DFT results

Compound	Case	Method	Remark	Core-level Zr 3d5/2 binding-energy shift (relative to the substrate's own line) [eV]
hydroxylated m-ZrO2(-111) at a bridging OH coverage of 4.5 nm⁻²	surface Zr atom (bonded to 6 O, and to Cl of the adsorbate; 1.5 Å below the adsorbate-free surface's top heavy atom; one of 2 alike) beside intact adsorbed SiHCl3, coverage 0.75 × 10¹⁴ cm⁻²	PBEsol ΔSCF on r²SCAN+rVV10 geometries	its lab check passed, but had no case like this; at best metastable, as a reacted form is lower; a bond of the surface opens; less sure for a transition metal in a compound	0.16